First-principles data

HfVSi2O7 (C2) was studied in HISS, where its elastic Debye temperature equals 586.5 K.
PbMg4SeTe4 (I4/mmm) was studied in PBEsol, where its elastic Debye temperature equals 259.9 K.
In3AsO4 (P63) was studied in PBEsol, where its elastic Debye temperature equals 186.5 K.
Within HSEsol, MgCdZnTe3 (R3m) is found to have an elastic Debye temperature of 187.8 K.
Within r²SCAN, Zn2CdHg3O6 (P1) is found to have an elastic Debye temperature of 165.6 K.
Within PBEsol, LaGa3Al2 (P-3m1) is found to have an elastic Debye temperature of 326.5 K.
Within PBEsol, ordered InP0.25As0.25Sb0.5 (Amm2) is found to have an elastic Debye temperature of 220.7 K.
Within MACE-MPA-0+D3(BJ) (machine-learned potential), Ca6Se5 (C2/m) is found to have an elastic Debye temperature of 317.3 K.
SrCa2Au (P4mm) was studied in PBEsol, where its elastic Debye temperature equals 179.9 K.
BeCd4Se5 (I-4) was studied in PBEsol, where its elastic Debye temperature equals 215.2 K.
MgScIrNi (F-43m) was studied in PBEsol, where its elastic Debye temperature equals 318.8 K.
Within PBEsol, LaWO4 (Cmmm) is found to have an elastic Debye temperature of 356.1 K.
Within PBEsol, ZnTa2O6 (C2/m) is found to have an elastic Debye temperature of 352.0 K.
Within PBEsol, Ti2AgAl3 (Cmmm) is found to have an elastic Debye temperature of 488.0 K.
Within PBEsol, ScPtNiZn (I-4m2) is found to have an elastic Debye temperature of 318.1 K.
Within HSE06, BaAuCu (P-6m2) is found to have an elastic Debye temperature of 169.0 K.